{"compound": "rhombohedral CrNiF6", "space_group": "R-3", "method": "r2SCAN0", "average volume per atom [A^3/atom]": 11.6}
{"compound": "rhombohedral Ti7Mo6", "space_group": "R-3m", "method": "DFT-PBEsol", "average volume per atom [A^3/atom]": 16.3}
{"compound": "cubic FePd", "space_group": "Pm-3m", "method": "SevenNet-l3i5 (machine-learned potential)", "remark": "not the ground state", "average volume per atom [A^3/atom]": 14.5}
{"compound": "orthorhombic RhAlCu2", "space_group": "Pmm2", "method": "r2SCAN+SOC", "average volume per atom [A^3/atom]": 12.8}
{"compound": "monoclinic MnCrIr2", "space_group": "P2/m", "method": "DFT-PBEsol", "average volume per atom [A^3/atom]": 12.4}
{"compound": "rhombohedral Sn3Zn4S3Se4", "space_group": "R3m", "method": "DFT-PBEsol", "average volume per atom [A^3/atom]": 23.0}
{"compound": "SnPtSSe3", "space_group": "Cm", "method": "rev-vdW-DF2", "average volume per atom [A^3/atom]": 23.1}
{"compound": "Mg2Y6N", "space_group": "Fm-3m", "method": "hybrid DFT (HSE06)", "average volume per atom [A^3/atom]": 26.9}